{"compound": "gas-phase reaction Fe(iPr-amd)2 → Fe(iPr-amd) + iPr-amd", "system": "iPr-amd: N,N'-diisopropylacetamidinato", "method": "ωB97M-V//PBE0-D3(BJ)", "remark": "not checked against measurements; a ground state's spin is unsure", "bond dissociation enthalpy at 298 K [kJ/mol]": 428.5, "Gibbs energy of reaction at 298 K and 1 bar [kJ/mol]": 365, "Gibbs energy of reaction at 500 K and 1 bar [kJ/mol]": 318, "Gibbs energy of reaction at 700 K and 1 bar [kJ/mol]": 272}
{"compound": "the gas-phase reaction RhCp(CO)(PH3) → RhCp(PH3) + CO", "method": "ωB97M(2)//PBE0-D3(BJ)", "remark": "not checked against measurements; a species has a lower, rearranged form", "bond dissociation enthalpy at 298 K [kJ/mol]": 255.4}
{"compound": "gas-phase reaction MoCl5(NH2Me) → MoCl5 + MeNH2", "method": "r²SCAN-D4//PBE0-D3(BJ)", "remark": "this method missed its lab check", "bond dissociation enthalpy at 298 K [kJ/mol]": 115.1}
{"compound": "gas-phase reaction Hf(tBu)(NMe2)3 → Hf(NMe2)3 + tBu", "method": "CCSD(T)//PBE0-D3(BJ)", "remark": "not checked against measurements", "bond dissociation enthalpy at 298 K [kJ/mol]": 286.8}
{"compound": "gas-phase reaction GeH3I → GeH3 + I", "method": "ωB97M-V//PBE0-D3(BJ)", "bond dissociation enthalpy at 298 K [kJ/mol]": 263.3, "Gibbs energy of reaction at 298 K and 1 bar [kJ/mol]": 226, "Gibbs energy of reaction at 500 K and 1 bar [kJ/mol]": 200, "Gibbs energy of reaction at 700 K and 1 bar [kJ/mol]": 174}
{"compound": "gas-phase reaction Mg(NiPr2)2 → Mg(NiPr2) + NiPr2", "method": "PBE0-D3(BJ)", "remark": "not checked against measurements", "bond dissociation enthalpy at 298 K [kJ/mol]": 289.0, "reaction entropy at 298 K and 1 bar [J/(mol K)]": 195}
{"compound": "gas-phase reaction TeMe(OMe) → TeMe + OMe", "method": "CCSD(T)//PBE0-D3(BJ)", "remark": "not checked against measurements; spin-orbit coupling is treated only roughly", "bond dissociation enthalpy at 298 K [kJ/mol]": 213.2}
{"compound": "gas-phase reaction Si(allyl)Cl3 → SiCl3 + allyl", "method": "PBE0-D3(BJ)", "remark": "not checked against measurements", "bond dissociation enthalpy at 298 K [kJ/mol]": 304.0, "reaction entropy at 298 K and 1 bar [J/(mol K)]": 169}
{"compound": "gas-phase reaction Sb(NiPr2)3 → Sb(NiPr2)2 + NiPr2", "method": "ωB97M-V//PBE0-D3(BJ)", "remark": "not checked against measurements", "bond dissociation enthalpy at 298 K [kJ/mol]": 203.0, "Gibbs energy of reaction at 298 K and 1 bar [kJ/mol]": 134, "Gibbs energy of reaction at 500 K and 1 bar [kJ/mol]": 86, "Gibbs energy of reaction at 700 K and 1 bar [kJ/mol]": 41}
{"compound": "gas-phase reaction WOCl4(OMe2) → WOCl4 + Me2O", "method": "ωB97M-V//PBE0-D3(BJ)", "remark": "this method missed its lab check", "bond dissociation enthalpy at 298 K [kJ/mol]": 70.2, "Gibbs energy of reaction at 298 K and 1 bar [kJ/mol]": 24, "Gibbs energy of reaction at 500 K and 1 bar [kJ/mol]": -9, "Gibbs energy of reaction at 700 K and 1 bar [kJ/mol]": -40}
{"compound": "gas-phase reaction ZnMe(vinyl) → ZnMe + vinyl", "method": "ωB97M(2)//PBE0-D3(BJ)", "remark": "not checked against measurements", "bond dissociation enthalpy at 298 K [kJ/mol]": 346.6}
{"compound": "the gas-phase reaction V(SiH3)Cl3 → VCl3 + SiH3", "method": "PBE0-D3(BJ)", "remark": "not checked against measurements", "bond dissociation enthalpy at 298 K [kJ/mol]": 131.8, "reaction entropy at 298 K and 1 bar [J/(mol K)]": 150}
{"compound": "the gas-phase reaction Ni(dmae)2 → Ni(dmae) + dmae", "system": "dmae: 2-dimethylaminoethoxo", "method": "CCSD(T)//PBE0-D3(BJ)", "remark": "not checked against measurements; a ground state's spin is unsure; the program warned about an electronic state", "bond dissociation enthalpy at 298 K [kJ/mol]": 483.6}
{"compound": "gas-phase reaction BCl2(OMe) → BCl2 + OMe", "method": "ωB97M-V//PBE0-D3(BJ)", "remark": "not checked against measurements", "bond dissociation enthalpy at 298 K [kJ/mol]": 568.9, "Gibbs energy of reaction at 298 K and 1 bar [kJ/mol]": 518, "Gibbs energy of reaction at 500 K and 1 bar [kJ/mol]": 483, "Gibbs energy of reaction at 700 K and 1 bar [kJ/mol]": 448}
{"compound": "the gas-phase reaction ZnCl(OtBu) → ZnCl + OtBu", "method": "ωB97M(2)//PBE0-D3(BJ)", "remark": "not checked against measurements", "bond dissociation enthalpy at 298 K [kJ/mol]": 362.3}
{"compound": "the gas-phase reaction CrO3 → CrO2 + O", "method": "CCSD(T)//PBE0-D3(BJ)", "remark": "not checked against measurements; a large T1 diagnostic", "bond dissociation enthalpy at 298 K [kJ/mol]": 439.2}
{"compound": "gas-phase reaction ZrCp2Me2 → ZrCpMe2 + Cp", "method": "ωB97M-V//PBE0-D3(BJ)", "remark": "not checked against measurements", "bond dissociation enthalpy at 298 K [kJ/mol]": 432.5, "Gibbs energy of reaction at 298 K and 1 bar [kJ/mol]": 359, "Gibbs energy of reaction at 500 K and 1 bar [kJ/mol]": 312, "Gibbs energy of reaction at 700 K and 1 bar [kJ/mol]": 265}
{"compound": "gas-phase reaction CoCl3 → CoCl2 + Cl", "method": "r²SCAN-D4//PBE0-D3(BJ)", "bond dissociation enthalpy at 298 K [kJ/mol]": 244.1}
{"compound": "gas-phase reaction WOCl4(C2H4) → WOCl4 + C2H4", "method": "CCSD(T)//PBE0-D3(BJ)", "remark": "a ligand is only loosely held", "bond dissociation enthalpy at 298 K [kJ/mol]": 24.6}
{"compound": "gas-phase reaction BiCl2Br → BiCl2 + Br", "method": "ωB97M(2)//PBE0-D3(BJ)", "remark": "not checked against measurements", "bond dissociation enthalpy at 298 K [kJ/mol]": 249.0}
{"compound": "gas-phase reaction NHBr2 → NHBr + Br", "method": "r²SCAN-D4//PBE0-D3(BJ)", "remark": "not checked against measurements", "bond dissociation enthalpy at 298 K [kJ/mol]": 151.7}
{"compound": "gas-phase reaction ZrCp2(NH2)2 → ZrCp2(NH2) + NH2", "method": "ωB97M(2)//PBE0-D3(BJ)", "remark": "not checked against measurements", "bond dissociation enthalpy at 298 K [kJ/mol]": 339.9}
{"compound": "the gas-phase reaction AlH2I → AlH2 + I", "method": "ωB97M-V//PBE0-D3(BJ)", "remark": "not checked against measurements", "bond dissociation enthalpy at 298 K [kJ/mol]": 348.7, "Gibbs energy of reaction at 298 K and 1 bar [kJ/mol]": 313, "Gibbs energy of reaction at 500 K and 1 bar [kJ/mol]": 288, "Gibbs energy of reaction at 700 K and 1 bar [kJ/mol]": 264}
{"compound": "gas-phase reaction BH2(nPr) → BH2 + nPr", "method": "ωB97M-V//PBE0-D3(BJ)", "remark": "not checked against measurements", "bond dissociation enthalpy at 298 K [kJ/mol]": 436.5, "Gibbs energy of reaction at 298 K and 1 bar [kJ/mol]": 387, "Gibbs energy of reaction at 500 K and 1 bar [kJ/mol]": 353, "Gibbs energy of reaction at 700 K and 1 bar [kJ/mol]": 319}
{"compound": "the gas-phase reaction Ga(NH2)(NMe2)2 → Ga(NMe2)2 + NH2", "method": "ωB97M-V//PBE0-D3(BJ) in PySCF", "remark": "not checked against measurements", "bond dissociation enthalpy at 298 K [kJ/mol]": 375.1}
{"compound": "the gas-phase reaction SiCl4(NMe3) → SiCl4 + NMe3", "method": "ωB97M-V//PBE0-D3(BJ)", "remark": "not checked against measurements; a ligand is only loosely held", "bond dissociation enthalpy at 298 K [kJ/mol]": 20.1, "Gibbs energy of reaction at 298 K and 1 bar [kJ/mol]": -23, "Gibbs energy of reaction at 500 K and 1 bar [kJ/mol]": -55, "Gibbs energy of reaction at 700 K and 1 bar [kJ/mol]": -87}
{"compound": "gas-phase reaction ZnCl2(py) → ZnCl2 + pyridine", "system": "py: pyridine", "method": "ωB97M-V//PBE0-D3(BJ)", "remark": "not checked against measurements", "bond dissociation enthalpy at 298 K [kJ/mol]": 105.4, "Gibbs energy of reaction at 298 K and 1 bar [kJ/mol]": 62, "Gibbs energy of reaction at 500 K and 1 bar [kJ/mol]": 31, "Gibbs energy of reaction at 700 K and 1 bar [kJ/mol]": 1}
{"compound": "gas-phase reaction Si(NH2)2(NMe2)2 → Si(NH2)2(NMe2) + NMe2", "method": "r²SCAN-D4//PBE0-D3(BJ)", "remark": "not checked against measurements", "bond dissociation enthalpy at 298 K [kJ/mol]": 374.9}
{"compound": "gas-phase reaction W(CO)5(PMe3) → W(CO)4(PMe3) + CO", "method": "PBE0-D3(BJ)", "remark": "this method missed its lab check", "bond dissociation enthalpy at 298 K [kJ/mol]": 205.4, "reaction entropy at 298 K and 1 bar [J/(mol K)]": 154}
{"compound": "the gas-phase reaction GaH2Et → GaHEt + H", "method": "ωB97M(2)//PBE0-D3(BJ)", "remark": "not checked against measurements", "bond dissociation enthalpy at 298 K [kJ/mol]": 337.7}
{"compound": "gas-phase reaction Zr(OH) → Zr + OH", "method": "ωB97M(2)//PBE0-D3(BJ)", "remark": "not checked against measurements; spin-orbit coupling is treated only roughly; a ground state's spin is unsure", "bond dissociation enthalpy at 298 K [kJ/mol]": 508.0}
{"compound": "gas-phase reaction In(SiH3)Cl2 → InCl2 + SiH3", "method": "PBE0-D3(BJ)", "remark": "not checked against measurements", "bond dissociation enthalpy at 298 K [kJ/mol]": 248.8, "reaction entropy at 298 K and 1 bar [J/(mol K)]": 160}